Simulation summary

We ran rev-vdW-DF2 on cyclo[C(CC)CHCHC(CH$_2$)CHCH]* → cyclo[C(CC)CHCHC(CH)CHCH]* + H* on Ru(0001) (remark: this method missed its lab check) and found that its activation barrier from the adsorbed reactant is 0.60 eV.